Simulation summary

r2SCAN+rVV10 run on Mg_4 cluster on the clean TiN(100) surface, lowest-energy flat-lying configuration finished: d_min(Mg-Mg) in the cluster = 2.96 Å, d_min(N_surf) = 2.14 Å, Σm_Hirshfeld over the cluster atoms (spin only) = 0.0 Bohr magnetons, adhesion energy relative to the free cluster frozen in its supported geometry (positive = bound) = 5.39 eV